DFT results

(111)-oriented TaWO4 surface [Cmmm, no. 65], outermost layer 2 O, subsurface TaW by r2SCAN+U -> calculated Eg,surf 0.70 eV
Pb2MgTeO6 [Fm-3m], (111) surface, ending in half a plane of Mg over PbO3 by r2SCAN meta-GGA -> calculated Eg,surf 3.19 eV
(103)-oriented Ba2TeF2 surface [I4/mmm, no. 139], outermost layer F, subsurface Ba by r2SCAN+rVV10 -> calculated Eg,surf 2.23 eV
wadsleyite (magnesium orthosilicate), (120) surface, outermost layer 2 O (out of Mg4O8), subsurface Si, Mg4O6 (out of Mg4O8) and Si by r2SCAN meta-GGA -> calculated Eg,surf 3.90 eV
2H-AgGaO2 [P63/mmc], (10-11) surface, ending in half a plane of Ga over O by r2SCAN meta-GGA -> calculated Eg,surf 1.02 eV
(112)-oriented AgIn2SbTe2 surface [I-4m2, no. 119], outermost layer InTe, subsurface AgSb by r2SCAN+rVV10 -> calculated Eg,surf 0.12 eV
(011)-oriented C5H6N3NaO7 surface [P2_1/m, no. 11], outermost layer a half layer of H, subsurface O, a half layer of H and Na by r2SCAN+rVV10 -> calculated Eg,surf 2.14 eV
LaZnB5O10 [P21/c], (10-1) surface, ending in O over B (out of BO2), 2 O (out of BO2) and O by r2SCAN meta-GGA -> calculated Eg,surf 4.36 eV
(100)-oriented TmNiBi surface [F-43m, no. 216], outermost layer a half layer of Ni, subsurface TmBi by r2SCAN meta-GGA (remark: 4f levels left out) -> calculated Eg,surf 0.00 eV
(100)-oriented BaTeS3 surface [Pnma, no. 62], outermost layer Te, subsurface 3 S by r2SCAN+rVV10 -> calculated Eg,surf 2.12 eV
(010)-oriented SrCa3Sn2 surface [Pmc2_1, no. 26], outermost layer Sr, subsurface Sn by r2SCAN meta-GGA -> calculated Eg,surf 0.34 eV
AgPtAsS2 [Cmc21], (100) surface, ending in AgPtAsS2 over AgPtAsS2 by r2SCAN meta-GGA -> calculated Eg,surf 0.24 eV